Formula & Space group & System & Functional & Remark & Result \\
\hline
wurtzite AlN with Sc on 25% of the cation sites & - & stress-free, one quasi-random Al36Sc12N48 cell, uniform polarization reversal through the layered hexagonal structure & DFT (LDA) & not checked against measurements & barrier height for polarization switching 79.8 meV per formula unit; total energy change on polarization reversal with the dopant configuration frozen 3.6 meV per formula unit \\
H atom transfer from adsorbed SiHF to the Si-terminated CoSi2(111) surface, leaving SiF* & - & - & harmonic transition-state theory on optB88-vdW//rev-vdW-DF2 & the same calculation in rev-vdW-DF2 missed its lab check on barriers & decadic logarithm of the forward rate coefficient in s⁻¹ at 200 °C 3.0; decadic logarithm of the forward rate coefficient in s⁻¹ at 300 °C 4.8; decadic logarithm of the forward rate coefficient in s⁻¹ at 400 °C 6.0; log10 kb (s⁻¹ per site, unit coverages) at 300 °C 5.6 \\
normal Hf-O bond near the interface of a-HfO2 on a-In3GaZn2O8 & - & 1.7 Å into the amorphous HfO2 from interface 1, total charge 0, reaction: among the atoms of Hf-O + H2, a step that breaks Zn-O and H-H and forms In-H, Zn-O and O-H & RPBE + transition-state theory with a kT/h prefactor & one path at one site in one model; a more direct path may be much lower; not checked against measurements & log10 of the forward rate constant (s⁻¹) from the ZPE-corrected barrier at 125 °C 8.2; log10 of the forward rate constant (s⁻¹) from the ZPE-corrected barrier at 400 °C 10.3; decadic logarithm of the ZPVE-corrected rate constant of the reverse reaction in s⁻¹ at 125 °C 9.4; decadic logarithm of the ZPVE-corrected rate constant of the reverse reaction in s⁻¹ at 400 °C 11.1 \\
wurtzite GaN & P63mc & interstitial Co, charge +1, spin 1, about C3v symmetry, nucleus: Ga with 4 N at 1.94 to 1.97 Å, 3.98 Å from the atom with the most spin, mean of 3 alike & PBEsol on HSE06 geometries & the isotropic part lacks core polarization & isotropic hf interaction constant a of ⁶⁹Ga 18.3 MHz; b(⁶⁹Ga) (axial hf term, A∥ = a + 2b) 1.64 MHz \\
GaAs & F-43m & ordered alloy with phosphorus at a site fraction x = 1/8 on the arsenic sublattice, neutral Ga8As7P cell of symmetry F-43m, in tension along [111], other stresses relaxed & DFT (r2SCAN) & - & [1-10] lateral strain at a longitudinal tensile strain of 1% -0.2 %; [1-10] lateral strain at a longitudinal tensile strain of 2.5% -0.4 %; [1-10] lateral strain at a longitudinal tensile strain of 5% -0.7 %; [1-10] lateral strain at a longitudinal tensile strain of 7.5% -1.0 %; [1-10] lateral strain at a longitudinal tensile strain of 10% -1.2 %; [1-10] lateral strain at a longitudinal tensile strain of 12.5% -1.3 % \\
bare m-HfO2(-111) surface & - & surface O atom (bonded to 3 Hf; 2.5 Å below the surface's top heavy atom; one of 3 alike) & PBEsol ΔSCF on r2SCAN+rVV10 geometries & its lab check passed, but had no case like this & O 1s core ionization energy (vacuum-level reference, calibrated using one measured peak) 535.46 eV; O 1s relative binding energy (substrate line set to zero) -0.20 eV \\
otherwise H-covered Si(001) with a (2×1) reconstruction & - & reaction AsH2C(CH3)3(g) → AsHC(CH3)3* + H* (dissociative adsorption) at the two atoms of one dimer (bare Si and bare Si), 2.36 nm² cell & rev-vdW-DF2//r2SCAN+rVV10 & r2SCAN+rVV10 missed its lab check on barriers & barrier height referenced to the adsorbed state 0.40 eV; apparent activation energy (TS relative to the separated reactants) -0.74 eV; ΔE‡_rev 1.78 eV \\
Si-terminated Mo3Si(110) slab with Ga substituted at one Si site 3.2 Å below the surface & - & - & BEEF-vdW on rescaled rev-vdW-DF2 geometries & the same calculation in rev-vdW-DF2 missed its lab check on pure metals & reaction energy of Ga-for-Si substitution by GaH3 gas, with 3/2 H2(g) and solid Si as by-products -0.75 eV \\
tungsten on gallium's site with extra hydrogen near the interface of amorphous SiO2 on amorphous InGaZnO4, model 2 & - & 2.5 Å into the amorphous InGaZnO4 from interface 1 & DFT (r2SCAN) & one site in one model; one charge is only metastable; the glass itself may hold the carrier; the passivant doesn't stay bonded at the defect; includes a wider rearrangement of the stack; its depth differs with its charge; the same calculation in HSE06 missed its lab check & (+1/0) charge transition level above the VBM of amorphous InGaZnO4 2.44 eV \\
rhombohedral LaAlO3 & R-3c & F on O's site next to interstitial H, in its lowest form at each charge & DFT (r2SCAN) & rough, as the host's stress is far from linear; not checked against measurements & P_min (q = 0), lowest principal value of the elastic dipole tensor Pij (P > 0 for expansion) -0.1 eV; median of the three elastic dipole tensor eigenvalues for the defect with charge 0 (positive when the crystal tends to expand) 7.7 eV; maximum eigenvalue of the elastic dipole tensor Pij for q = 0 (positive = expansive) 24.5 eV \\
porous organosilicate glass (SiCOH) with two methyl groups to three Si (modelled as Si27C18O45H54) & - & one CH4 molecule, at one cell's lowest site, centred 2.9 Å from the nearest atom of the undisturbed glass, closest contacts H to H 2.53 Å and H to H 2.57 Å & PBE0-D3(BJ) on r2SCAN+rVV10 geometries & not checked against measurements; the glass is a bond-switching model & incorporation energy relative to the isolated gas species (negative if bound) -0.29 eV \\
epsilon-NiIn & - & (0001) top surface, current along [11-20], single crystal with fully diffuse surfaces & r2SCAN + a Boltzmann size-effect model & not checked against measurements; its bulk resistivity comes from a calculation that missed its lab check & resistivity at 295 K for a film thickness of 5 nm 71.3 μΩ-cm; resistivity at 295 K for a film thickness of 10 nm 52.0 μΩ-cm; resistivity at 295 K for a film thickness of 20 nm 39.4 μΩ-cm \\
conversion of singlet distorted octahedral [ReO3F(H2O)2] to singlet trigonal bipyramidal [ReO3F(H2O)] in aqueous solution & - & balanced by liquid water & LC-ωPBE-D3(BJ)/SMD//B3LYP-D4 with no outer waters & not checked against measurements & ΔG⦵ at 25 °C 6.1 kJ/mol \\
Al(CH3)2 adsorbed on Al/Ni-terminated NiAl(110) precovered with 8.5 CO per nm² & - & 0.94 nm² cell & RPBE//rev-vdW-DF2 & the same calculation in rev-vdW-DF2 missed its lab check on clean surfaces; it binds differently on the clean surface & ΔΔE_ads vs. clean surface (positive = weaker binding) 0.64 eV \\
bare W(110) & - & reaction AcOH → OAc* + H* (by O-H scission; AcOH = acetic acid), 1.13 nm² cell & rev-vdW-DF2//r2SCAN+rVV10 & r2SCAN+rVV10 missed its lab check on barriers; the adsorbed molecule has a nearly broken bond & surface reaction barrier starting from the adsorbed state 0.86 eV \\
the gas-phase dissociation Mo(allyl)3 → Mo(allyl)2 + allyl & - & - & PBE0-D3(BJ)//ωB97X-D3(BJ) & not checked against measurements; a ground state's spin is unsure & energy required to break the bond at T = 0 K 2.52 eV \\
hexagonal BN & - & interstitial K, with the pure elements as reservoirs & rev-vdW-DF2 with HSE06 band edges & a lower state may be missing; not converged with the cell's size; not checked against measurements & midgap formation energy 1.78 eV; q minimizing the formation energy E_f(q) at EF = Eg/2 above the VBM 1 e \\
amorphous Ga-Zn-O with Ga:Zn = 1:5 & - & O atom (bonded to 1 Ga and 3 Zn; 3.82 Å from the defect) at interstitial H (charge +1; as a hydroxyl; nearest metals Zn at 2.3 Å, Zn at 2.4 Å, Zn at 2.5 Å, Zn at 2.7 Å and Zn at 3.0 Å) & LAK on r2SCAN geometries & such values missed their lab check; a learned potential made the glass & ¹⁷O QCC (C_Q) 3.24 MHz \\
the reaction AlF* + H* → Al* + HF* on Al-terminated Al3Ti(110) & - & - & RPBE//rev-vdW-DF2 & this method puts whole depositions too far uphill & reaction energy relative to isolated adsorbed species, without coadsorbate interactions 1.47 eV \\
AlN & - & P-on-Al substitution, charge +2, no free-carrier scattering, 1e20 defects/cm³ & r2SCAN + T-matrix and Boltzmann transport & this method missed its lab check on dopants that give free carriers; the defect's scattering is probably a little low & average phonon-defect scattering rate at 2 THz due to force-constant changes only 0.041 ns⁻¹; average phonon-defect scattering rate at 3 THz due to force-constant changes only 0.29 ns⁻¹; average phonon-defect scattering rate at 4 THz due to force-constant changes only 1.2 ns⁻¹; average phonon-defect scattering rate at 6 THz due to force-constant changes only 10 ns⁻¹; average phonon-defect scattering rate at 8 THz due to force-constant changes only 55 ns⁻¹; average phonon-defect scattering rate at 12 THz due to force-constant changes only 69 ns⁻¹ \\
interstitial O in amorphous In-Ga-Zn-O with an In:Ga:Zn atomic ratio of 5:1:6 & - & mean over sites & DFT (r2SCAN) & a learned potential made the glass; not checked against measurements, and a related check on crystals missed; the RPA puts such levels lower in energy & (2-/0) thermodynamic transition level below the conduction band edge 0.54 eV \\
bulk crystalline InF3 & R-3c & etch reaction InF3(s) + 2 HCOOH(g) → InF(HCOO)2(g) + 2 HF(g) & rev-vdW-DF2//r2SCAN+rVV10 & only r2SCAN+rVV10 has a lab check's verdict & ΔE_rxn per atom removed (overall reaction) 1.97 eV \\
α-AlF3(01-12) at its sixfold-coordinated site & - & ligand transfer F* + SiCl4 → Cl* + SiFCl3, which hands Cl to a top Al atom (originally bonded to 6 F; already with 2 Cl in place of as many F), 1.92 nm² cell & r2SCAN+rVV10 & other bonds change too; the ligand ends on another atom & Cl-Al distance in the product between the atoms that were meant to bond 3.84 Å \\
InGaZnO4 & P2/m & Ir on Ga's site, with its cations ordered, net spin 1 μB at charge +3 and 0 μB at charge +2 & hybrid DFT (HSE06) & - & generalized coordinate change ΔQ, charge states +3/+2 2.06 amu^½ Å; max. atomic displacement, +3/+2 0.08 Å \\
gas-phase electron-impact dissociative ionization IrHCl3 + e⁻ → H⁺ + IrCl3 + 2e⁻ & - & - & B2GP-PLYP-D3(BJ)//ωB97X-D3(BJ) & not checked against measurements & Eth (thermochemical, 0 K) 16.22 eV \\
MoHCp2 adsorbed on Si-terminated tetragonal MoSi2(112) & - & - & rev-vdW-DF2 & - & adsorbate net charge from Bader charge analysis -1.20 e; work function change upon adsorption at one adsorbate per 1.65 nm² -0.37 eV; upper end of the adsorbate's harmonic vibrational spectrum 3152 cm⁻¹ \\
protonolysis reaction Al(C2H5)3(g) + N2H4(g) → Al(NH2NH)(C2H5)2(g) + C2H6(g) & - & - & ωB97M-V//ωB97X-D3(BJ) & this method missed its lab check on activation energies & enthalpic barrier at 298 K from infinitely separated reactants along the singlet reaction path 11.0 kJ/mol \\
gas-phase dissociation Sn(SiMe3)Cl3 → SnCl3 + SiMe3 & - & - & ωB97M-V//ωB97X-D3(BJ) & not checked against measurements & energy required to break the bond at T = 0 K 3.18 eV \\
amorphous In2O3 & - & O atom (bonded to 3 In; 3.19 Å from the defect) at interstitial H (charge -1; as a hydroxyl; nearest metals In at 2.6 Å, In at 2.7 Å, In at 3.0 Å, In at 3.2 Å and In at 3.2 Å) & HSE06 on r2SCAN geometries & such values missed their lab check; a learned potential made the glass; it may ionize in a larger cell; metals trap two of the electrons, and in HSE06 such forms are almost never as stable as charge +1; includes a lasting rearrangement of the glass & ¹⁷O QCC (C_Q) 3.97 MHz \\
F atom transfer from adsorbed SiF2CH3 to the Si-terminated TaSi2(10-12) surface, leaving SiFCH3* & - & - & r2SCAN+rVV10//rev-vdW-DF2 & the same calculation in rev-vdW-DF2 missed its lab check; the saddle has no imaginary mode on a rigid slab; the top lies below the separated reactants or products & reaction barrier measured from the adsorbed reactant 0.18 eV \\
gas-phase reaction PbEt3 → PbEt2 + Et & - & - & a collision-limit estimate on r2SCAN-D4//PBE0-D3(BJ) & not checked against measurements & log10 of an upper bound on the high-pressure rate constant in s⁻¹ at 200 °C 9.9; log10 of an upper bound on the high-pressure rate constant in s⁻¹ at 300 °C 11.6; log10 of an upper bound on the high-pressure rate constant in s⁻¹ at 400 °C 12.7 \\
amorphous Si2N2O & - & reaction Si-N + H2 → Si-H + H-N of one molecule with one Si-N bond, at one 1.75 Å bond picked as typical, with the attacked Si bonded to 1 O and 3 N, and the leaving N to 3 Si at angles of 119° and 132° to the bond, before the molecule comes & r2SCAN+rVV10 & a learned potential made the glass & Bader atomic charge Q of the attacked silicon centre 3.13 e; net Bader charge on the departing N -2.33 e \\